Calculated properties

PBE run on monoclinic Fe2GaAs (100) surface (P21), 13.6 Å thick film (remark: doubtful) finished: near-Fermi-level density of states (DOS, window half-width ≈ 0.2 eV) = 1.314 states/eV per atom